GGA-PBEsol run on ScSe (space group P63/mmc), on the lattice of ScTe finished: elastic tensor component C13 = 22.64 GPa, elastic tensor component C33 = 70.14 GPa, elastic tensor component C44 = 32.46 GPa, free-carrier plasma energy averaged over all directions = 2.992 eV, in-plane Drude plasma frequency = 2.670 eV, c-axis Drude plasma frequency = 3.549 eV